Simulation summary

CsYb2F7 (Cmmm) was studied in r²SCAN, where its magnetic moment equals 0.20 μB/atom.

YFeRh4Ga2 (P4/mmm) was studied in r2SCAN + spin-orbit coupling, where its magnetocrystalline anisotropy constant equals -0.54 MJ/m³ and its magnetic anisotropy energy (MAE) equals -0.40 meV per magnetic atom.

Ba3FeSbO7 (I4mm) was studied in r2SCAN + spin-orbit coupling, where its Fe orbital moment for magnetization along the c axis equals 0.020 μB and its Fe orbital moment for magnetization along [110] equals 0.019 μB.

P4_2/nmc HgI2(001) deposited on I-42d SiO2(001) was studied in r2SCAN+rVV10 with HSE06 band edges, where its VBM of the film relative to the substrate equals 3.59 eV and its CBM of the film relative to the substrate equals -2.47 eV.

Within r2SCAN+U, EuCoF6 (P-1) is found to have a ΔE_hull of 67 meV/atom and a ρ of 4.53 g/cm^3.

Within r2SCAN+rVV10, NbO2I (Pnma) is found to have a one-dimensional r.m.s. amplitude of vibration of niobium atoms at 0 K of 0.032 angstrom, a one-dimensional r.m.s. amplitude of vibration of oxygen atoms at 0 K of 0.059 angstrom and a one-dimensional r.m.s. amplitude of vibration of iodine atoms at 0 K of 0.041 angstrom.

ScTa2S4 (Imm2) was studied in r²SCAN, where its electron occupation of the 3d subshell per scandium atom equals 1.9, its centre of gravity of the occupied Sc 3d states with respect to the top of the valence band equals -3.22 eV, its electron occupation of the 5d subshell per tantalum atom equals 4.0, its electron occupation of the 3p subshell per sulfur atom equals 4.5 and its centre of gravity of the occupied S 3p states with respect to the top of the valence band equals -5.19 eV.

Within r2SCAN+rVV10, Pm-3m PrB6(111) on a P-62m TaN(10-10) substrate is found to have a W_sep of 3.22 J/m2, a shortest nearest-neighbour distance across the interface of 2.24 angstrom and an interfacial contact potential of -0.63 eV.

SrZnIrO5 (C2/c) was studied in r²SCAN (remark: With all its spins parallel, the crystal lies 61 meV per spin above this order in r2SCAN, which is far more than in the model. So its spins don't follow the model, and none of these values can be relied on), where its T_N equals 92 K, its mean-field ordering temperature equals 120 K, its paramagnetic Curie temperature θ_p equals -89 K, its energy span of the magnon dispersion equals 26 meV, its maximum spin-wave velocity equals 12 km/s and its lowest magnon velocity equals 8.3 km/s.

Within r²SCAN, a neutral Sc vacancy in Sc4Ru7Ge6 (Im-3m) (Sc-rich limit) is found to have an unrelaxed defect formation energy of 4.86 eV.

ScFeRu2C (P4/mmm) was studied in r2SCAN + spin-orbit coupling, where its Fe orbital moment for magnetization along the c axis equals 0.076 μB, its C orbital moment for magnetization along the c axis equals 0.002 μB and its m_orb(C) for M ∥ a equals -0.002 μB.

Within PBE+D3, LiI (lithium iodide) (Fm-3m) is found to have a TO phonon wavenumber at the Brillouin zone centre of 166 1/cm. As measured, LiI (Fm-3m) has a zone-centre TO phonon of 144 cm⁻¹ (NaCl structure).

P-43m Cu3VS4(110) on a Fd-3m Ca2Nb2O7(110) substrate was studied in r2SCAN+rVV10, where its W_sep equals 0.44 J/m2.

SrPt4Bi12 (Im-3) was studied in r2SCAN+rVV10, where its electric field gradient V_zz at Pt equals 1.05 ×10²¹ V/m² and its platinum electric field gradient (EFG) asymmetry parameter equals 0.00.

Within r2SCAN with HSE06 band edges, interstitial Ca in ordered Sr0.5Ca0.5O (I4_1/amd) (in the growth limit that most favours this defect) (remark: further charges may be stable) is found to have an E_form (E_F at midgap) of 2.53 eV.

RbCo2F6 (C2/m) was studied in r2SCAN+U shifted to the HSE06 gap, where its static index of refraction (electronic only) equals 2.35.

Within r²SCAN, a film of HfCo2 on GaN(000-1) is found to have an interfacial energy γ of 0.05 J/m2.

A neutral Co vacancy in Mn2CoGe (Imm2) (Co-rich limit) was studied in r²SCAN, where its unrelaxed defect formation energy equals 0.69 eV.

C2/c Bi2Se3O10(11-1) deposited on F-43m ZnTe(110) was studied in r2SCAN+rVV10 with HSE06 band edges (remark: this method missed its lab check), where its CBM of the film relative to the substrate equals -0.35 eV.

SnSb3(PO4)4 (Pm) was studied in r²SCAN, where its electron occupation of the 5s subshell per tin atom equals 1.2, its centre of gravity of the occupied Sn 5s states with respect to the top of the valence band equals -5.01 eV, its electron occupation of the 5p subshell per tin atom equals 1.1, its centre of gravity of the occupied Sn 5p states with respect to the top of the valence band equals -4.55 eV, its electron occupation of the 5s subshell per antimony atom equals 1.7 and its centre of gravity of the occupied Sb 5s states with respect to the top of the valence band equals -6.28 eV.

Within r²SCAN, CaLaO2(O2) (Cm) is found to have a Ca rms displacement from equilibrium along a, ⟨u_a²⟩^(1/2), at 298 K of 0.093 angstrom, a root mean square displacement (RMSD) of Ca along the crystallographic b axis at 298 K of 0.098 angstrom, an rms vibrational amplitude of calcium in the c direction at 298 K of 0.090 angstrom, a La rms displacement from equilibrium along a, ⟨u_a²⟩^(1/2), at 298 K of 0.074 angstrom, a root mean square displacement (RMSD) of La along the crystallographic b axis at 298 K of 0.077 angstrom and an rms vibrational amplitude of lanthanum in the c direction at 298 K of 0.089 angstrom.

The Mössbauer hyperfine parameters of 193Ir in La4RuIr2 (C2/m) was studied in r²SCAN, where its ΔE_Q(Ir) equals -5.32 mm/s, its electric field gradient V_zz at Ir equals -32.4 ×10²¹ V/m² and its iridium electric field gradient (EFG) asymmetry parameter equals 0.64.

Fe4Ni5Pt4 (I4/m) was studied in r2SCAN + spin-orbit coupling, where its Fe orbital moment for magnetization along the c axis equals 0.064 μB, its Pt orbital moment for magnetization along the c axis equals 0.084 μB, its m_orb(Fe) for M ∥ a equals 0.063 μB and its m_orb(Pt) for M ∥ a equals 0.087 μB.

a film of Pd3P on InAlAs2(001) was studied in r²SCAN, where its interfacial energy γ equals 0.61 J/m2.